Computed values

compound  space group  case  method  remark  theoretical band gap [eV]  lab value
AlTaO4  P-4m2  -  DFT-r2SCAN  -  3.41  -
ordered In0.5Ga0.375Al0.125N  P3m1  -1% biaxial strain in the (11-20) plane  DFT-r2SCAN  -  0.30  -
RbGa3  I-4m2  +2.4% biaxial strain in the (100) plane  HSE06@PBE  doubtful: the k-points may have missed a band edge, or a crossing of bands  0.30  -
TiTaSi2  P-6m2  -1.2% uniaxial strain along [001]  LDA (VWN)  -  0.00  -
Al2PAs  P3m1  -  DFT-PBEsol  -  1.20  -
Si2As3PO14  P1  +2% biaxial strain in the (001) plane, other dimensions held  HSE06@PBE  -  4.32  -
ordered In0.5Ga0.5S0.5Se0.5  -  2D sheet  HSE03  -  2.02  -
Ta2O5  Cmmm  +1% uniaxial strain along [010]  DFT (LDA)  -  2.05  unstrained Ta2O5 (phase not stated): band gap 4.0 eV (approximate)